DFT results

Within DFT (LDA), La3YN4 in Pm-3m (remark: doubtful: it includes the strain energy of another functional's geometry) is found to have an energy of mixing ΔE_mix (reference states: LaN and YN, both in space group Fm-3m) of 63.61 meV atom⁻¹.